Simulation summary

α-cristobalite SiO2(101) with 4.9 single silanols per nm², reaction Ga-O-H* + ZnEt2 → Ga-O-ZnEt* + C2H6 (next cycle's ligand exchange; following O-H* + GaMe3 → O-GaMe2* + CH4 and then O-GaMe2* + H2O → O-GaMe(OH)* + CH4 and then O-GaMe(OH)* + H2O → O-Ga(OH)2* + CH4; the grafted Ga is bonded to one O and one OH of the surface), 1.63 nm² cell by HSE06-D3(BJ)//r2SCAN+rVV10 (remark: r2SCAN+rVV10 missed its lab check on barriers; the starting surface has a lower form) => barrier height ΔE‡ referenced to the adsorbed reactant state 0.97 eV, E(TS) − E(separated reactants) 0.18 eV, transition-state energy relative to the adsorbed products 1.78 eV, effective barrier with desorption included (largest climb from any state to a later one along the reaction path) 0.97 eV